HSE06 ΔSCF on r2SCAN geometries predicts that an In atom (neighbours O at 2.10, 2.15, 2.18, 2.26 and 2.30 Å; H at 1.86 Å; nearest metal Ga at 3.00 Å; 1.86 Å from the defect) at interstitial H (charge -1; as H on metal; nearest metals In at 1.9 Å, In at 2.1 Å, Ga at 3.1 Å, Ga at 3.1 Å and Zn at 3.4 Å) in underdense amorphous InGaZnO4 of density 5.24 g/cm³ (remark: not checked against measurements; a learned potential made the glass; usually not the lowest form at this charge; without the cell's charged background, about 0.2 eV higher per unit of positive charge) has a XPS chemical shift ΔE_b of the In 3d level relative to its mean in the defect-free film of -0.64 eV.
LAK ΔSCF on r2SCAN geometries gives an In atom (neighbours O at 2.17, 2.19, 2.22, 2.24, 2.24 and 2.25 Å; nearest metal Ga at 2.93 Å; 2.3 Å from the defect) at interstitial H (charge +1; as a hydroxyl; nearest metals In at 2.3 Å, Ga at 2.6 Å, In at 2.6 Å, In at 2.7 Å and Ga at 2.9 Å) in amorphous indium gallium zinc oxide with an atomic ratio of In:Ga:Zn = 2:2:1 (remark: not checked against measurements; a learned potential made the glass; without the cell's charged background, about 0.2 eV higher per unit of positive charge) a XPS chemical shift ΔE_b of the In 3d level relative to its mean in the defect-free film of 0.41 eV.
r2SCAN ΔSCF gives an In atom (neighbours O at 2.07, 2.07, 2.07, 2.16 and 2.19 Å; nearest metal In at 3.15 Å) in amorphous In2O3 (defect-free, quenched sample 2) (remark: not checked against measurements; a learned potential made the glass) a XPS chemical shift ΔE_b of the In 3d level relative to its mean in the defect-free film of -0.31 eV.